Calculations on Tl4SnTe3 [R-3m] with r²SCAN+rVV10 yield a modulus of rigidity of 13 GPa and a Young modulus of 33 GPa.

Calculations on Ca₃ZnN₄ [#123] with DFT (r2SCAN) yield a total magnetic moment per atom of 0.00 Bohr magnetons per atom.

With DFT (r2SCAN), we obtain for ordered K₀.₅Na₀.₅Te [#194] a high-frequency dielectric constant ε∞ (r2SCAN) of 4.74.

Calculations on Li4Mg3Hg2 [R3] with DFT (r2SCAN) yield a mean atomic volume of 19.0 Å³/atom.

Calculations on Co₂BO₄ [#74] with r²SCAN+U yield a max. atomic moment of 2.95 Bohr magnetons, a volume magnetization μ0M of 1.40 T and a ferromagnetic stabilization energy relative to the lowest competing magnetic order of 9 meV per magnetic atom.

Calculations on Na₂Ca₃V₂F₁₂ [#12] with r²SCAN+U yield a max. atomic moment of 2.22 Bohr magnetons, a volume magnetization μ0M of 0.00 T and a ferromagnetic stabilization energy relative to the lowest competing magnetic order of -63 meV per magnetic atom.

Calculations on Rb2AgF5 [P4/mmm] with DFT (r2SCAN) yield a theoretical Eg^dir of 0.52 eV.

With r²SCAN0, we obtain for Ba2CaF6 [I4/mmm] a total magnetic moment per atom of 0.00 Bohr magnetons per atom.

Calculations on FeNiSi2 [P1] with DFT (r2SCAN) yield a mean atomic volume of 10.8 Å³/atom.

Calculations on Cs₃Sb₂Te₃ [#2] (without spin polarization) with r²SCAN+rVV10 yield a ρ_calc of 4.59 g/cm3 and a cohesive energy of 2.70 eV atom⁻¹.

With DFT (r2SCAN), we obtain for CaBeVN3 [Cc] a total magnetic moment per atom of 0.00 Bohr magnetons per atom.

With DFT (PBE), we obtain for TiAuB [#164] a ρ_calc of 10.70 g/cm3, an energy relative to competing phases of 92 meV per atom, a cohesive energy of 5.53 eV atom⁻¹ and a density of states at the Fermi level of 0.42 per eV per atom.

Calculations on CaGaAlSe₄ [#82] with hybrid DFT (HSE06) yield a total magnetic moment per atom of 0.00 Bohr magnetons per atom.

Calculations on Rb4CuAuC4 [R-3m] with hybrid DFT (HSE06) yield a theoretical Eg^dir of 3.63 eV, a ρ_calc of 3.67 g/cm3 and an energy relative to competing phases of 297 meV per atom.

Calculations on KLiTe [P4/nmm] with r²SCAN+rVV10 yield a modulus of rigidity of 13 GPa and a Young modulus of 33 GPa.

Calculations on Y₂FeSbO₇ [#74] with r²SCAN+U yield a ρ_calc of 5.79 g/cm3 and an energy relative to competing phases of -2 meV per atom. In experiments on Y2FeSbO7 (pyrochlore, Fd-3m), the density is 5.811 g/cm³ (powder, calculated from X-ray cell).

With DFT (PBE), we obtain for TiFe₂As [#139] a max. atomic moment of 0.95 Bohr magnetons, a volume magnetization μ0M of 0.00 T, an unsigned degree of spin polarisation at EF of 0.0 % and a ferromagnetic stabilization energy relative to the lowest competing magnetic order of -22.3 meV per magnetic atom.

With G0W0 with spin-orbit coupling, we obtain for ordered TlBr₀.₅Cl₀.₅ [#31] a theoretical electronic band gap of 3.68 eV.

With DFT (r2SCAN), we obtain for TiV₂W [#216] a ρ_calc of 9.25 g/cm3, a cohesive energy of 5.49 eV atom⁻¹ and a density of states at the Fermi level of 0.93 per eV per atom.

Calculations on cubic MnZrF6 [Fm-3m] with DFT (r2SCAN) yield a max. atomic moment of 4.25 Bohr magnetons, a volume magnetization μ0M of 0.00 T and a ferromagnetic stabilization energy relative to the lowest competing magnetic order of -2 meV per magnetic atom.

With r²SCAN+rVV10, we obtain for PbCl2-type BaBrCl [Pnma] a total magnetic moment per atom of 0.00 Bohr magnetons per atom.

With DFT (r2SCAN), we obtain for Rb₂PdI₅ [#12] a formation energy per atom of -0.97 eV atom⁻¹.

Calculations on V₂SbTe [#25] with DFT (PBEsol) yield a mean atomic volume of 20.2 Å³/atom.

Calculations on LuYCl₆ [#149] with r²SCAN0 yield a total magnetic moment per atom of 0.00 Bohr magnetons per atom.

Calculations on Nb4SiTe2S2 [I4/mmm] with r²SCAN+rVV10 yield a theoretical electronic band gap of 0.00 eV.

Calculations on CuAsF₅ [#4] with DFT (r2SCAN) yield a formation energy per atom of -2.06 eV atom⁻¹.

Calculations on Ce₂Cr₄Al₃C₃ [#12] with DFT (r2SCAN) yield a theoretical electronic band gap of 0.00 eV.

With r²SCAN+U, with Eu²⁺ and U = 5 eV, we obtain for CaEu₄O₅ [#87] a r2SCAN+U band gap including 4f electrons of 0.37 eV.

With DFT (r2SCAN), we obtain for CsInBr₂ [#38] a mean atomic volume of 37.7 Å³/atom.

Calculations on Sr2BC2N(CN2) [R3m] with DFT (r2SCAN) yield a formation energy per atom of -0.58 eV atom⁻¹.

With r²SCAN+rVV10, we obtain for CsSrBi [#189] a ρ_calc of 5.22 g/cm3, an energy relative to competing phases of 143 meV per atom and a cohesive energy of 2.52 eV atom⁻¹.

With DFT (r2SCAN), we obtain for K2PtIrTe4 [P-3m1] a modulus of rigidity of 26 GPa and a Young modulus of 65 GPa.